Crystal	Symmetry	System	Functional	Remark	Result
Ge(GeH₃)₂(SiH₃)-H + OH⁻ (aqueous Ge-H cleavage, SiGe cluster model)	-	1 M etchant, 3 more waters treated explicitly, direct channel with no intermediate adduct, distinct from the lowest-lying path found	r2SCAN-D4/SMD//B3LYP-D4	this method missed its lab check; ωB97M-V's barriers for Ge and SiGe are far above those from measured etch rates	effective activation Gibbs energy at 25 °C (maximum rise above the lowest preceding minimum, reactants included) 121.5 kJ mol⁻¹
monoclinic ZrO2	P21/c	La on Zr's site, charge +1, spin 1, about C1 symmetry, nucleus: Zr with 7 O at 2.03 to 2.33 Å, 3.96 Å from the atom with the most spin	HSE06	a lower, rearranged state exists; the isotropic part is numerically unsure by about 3 MHz; the isotropic part lacks core polarization	a_iso(⁹¹Zr) -4.00 MHz
bare, unpassivated (001) surface of the C54 polymorph of TiSi₂	-	O atom (bonded to Ru, and to Ti of the surface; one of 2 alike) of intact adsorbed RuO4, adsorption density 0.64 nm⁻²	RPBE ΔSCF on r2SCAN+rVV10 geometries	not checked against measurements; the thin slab distorts; the surface is metastable, as it has a lower form; partly dissociated, with a bond stretched by over 18%; at best metastable, as a reacted form is lower; a bond of the surface opens	O 1s binding energy plus the adsorbate-free surface's work function minus the 1s binding energy of O bonded to Ru in gaseous RuO₄ -6.19 eV
amorphous-phase InGaZnO₄ with a clean, unfunctionalized surface	-	etch step *ZnCl + HCl(g) → *ZnCl-Cl + H (on 1 O) (HCl splitting its H-Cl bond; once the site has reacted with 1 HCl), at a site with one Zn that starts bonded to O at 1.96, O at 1.97, O at 2.05 and Cl at 2.30 Å, 1.16 nm² cell	r2SCAN+rVV10	not checked against measurements; a barrierless path may exist; one patch of a glass that a learned potential made; the reference surface relaxed to a lower form	forward barrier from the adsorbed state 0.14 eV; ΔE‡ measured from the separated reactants -0.35 eV; backward barrier 0.60 eV
MeOH adsorbed on bare hexagonal La2O3(0001)	-	coverage 0.83 per nm², reacted: split into CH3O (on La) and H (on La and O), 1 O-H bond opened	r2SCAN+rVV10	other products may be lower	adsorption energy with surface reaction, referenced to the gas-phase molecule (exothermic negative) -0.95 eV
amorphous SiO2 with 4.1 OH per nm²	-	etch step (*O)SiF3 + COF2(g) → *OCOF + SiF4(g) (COF2 breaking the last Si-O back bond; once the site has reacted with 2 HF), at the Si that starts bonded to F at 1.56, F at 1.57, F at 1.57 and O at 1.60 Å, whose 1.60 Å bond breaks, 1.45 nm² cell	HSE06-D3(BJ)//r2SCAN+rVV10	one patch of a glass that a learned potential made; one site of one small amorphous model; the surface is metastable, as it has a lower form	calculated initial thin-slab band gap including surface states 7.53 eV; E_HOMO − E_vac of the slab before reaction -9.13 eV; slab conduction band minimum (CBM) including surface states, relative to vacuum, before reaction -1.60 eV; calculated thin-slab energy gap at the reaction saddle point, taking surface states into account 7.36 eV; calculated band gap Eg of the thin slab after reaction (surface states included, any gas-phase product removed) 7.37 eV; highest occupied energy level of the slab relative to vacuum after the reaction step and removal of any gaseous product -8.88 eV
MoNi₃	Pmmn	r2SCAN-optimized geometry with lattice parameters a < c < b	PBEsol	-	⟨vF⟩ 3.04 ×10⁵ m/s
amorphous SiO₂ (OH/Si = 1/6, modeled as Si₃₆O₇₅H₆)	-	one H2O molecule	rev-vdW-DF2 on r2SCAN+rVV10 geometries	not checked against measurements; the glass is a bond-switching model	energy of solution at the energetically preferred site (w.r.t. the free gas, negative means bound, median of 5 model cells) -0.67 eV
gas-phase dissociation ZrCpF → ZrCp + F	-	-	CCSD(T)//ωB97X-D3(BJ)	not checked against measurements; a ground state's spin is unsure	bond dissociation energy at 0 K 7.00 eV
a free-standing (101) film of 5 cation layers cut from tetragonal (P42/nmc) HfO2	-	indexed on a 3.6 × 3.6 × 5.2 Å cell, in-plane lattice relaxed, with areas as cut, bare	r2SCAN on r2SCAN+rVV10 geometries	not checked against measurements	parent-crystal ΔE vs. bulk monoclinic (P21/c) 147.5 meV per cation
Ga/Nb co-substituted Pca2₁ ZrO₂ (Ga on 3.12% of cation sites, Nb on 3.12% of cation sites)	-	stress-free, one Zr₃₀GaNbO₆₄ SQS, monodomain, 1 = long axis, 3 = polarization direction with fluorite as the nonpolar reference	LDA	not checked against measurements	piezoelectric modulus e33 -1.88 C m⁻²; piezoelectric modulus e31 -1.56 C m⁻²; piezoelectric modulus e32 -1.89 C m⁻²; piezoelectric modulus e15 -0.23 C m⁻²; piezoelectric modulus e24 0.84 C m⁻²
the reaction MoO(EtCp)* → Mo(EtCp)* + O* on Mo(110)	-	-	harmonic transition-state theory on optB88-vdW//rev-vdW-DF2	the same calculation in rev-vdW-DF2 missed its lab check on barriers	log₁₀ of the forward rate constant kf (s⁻¹) at 200 °C 5.3; log₁₀ of the forward rate constant kf (s⁻¹) at 300 °C 6.7; log₁₀ of the forward rate constant kf (s⁻¹) at 400 °C 7.7; log10 of the backward rate constant in site⁻¹ s⁻¹ at 300 °C and unit coverages 7.1
iPrOH adsorbed on Si0.5Ge0.5(100)-(2×1), with one H on each dimer atom	-	associative (non-dissociative) adsorption at 0.82 nm⁻²	r2SCAN+rVV10	one random arrangement of the alloy	shortest non-bonded adsorbate H to surface Ge distance 2.94 Å
gas-phase dissociation Si(CH2tBu)(OMe)3 → Si(CH2tBu)(OMe)2 + OCH3	-	-	r2SCAN-D4//ωB97X-D3(BJ)	not checked against measurements	bond dissociation energy at 0 K 4.90 eV
niobium disilicide	P6₂22	point defect Hᵢ	r²SCAN	-	relaxation volume in a 243-site supercell 2.4 Å³; distance from the point-defect atom to the closest silicon atom 1.86 Å; Bader charge on the H point-defect atom -0.60 e
gaseous MoOF⁻	-	triplet, anion of: fluorooxomolybdenum	ωB97M-V//ωB97X-D3(BJ)	-	quintet–triplet electronic energy gap (EQ − ET) 0.43 eV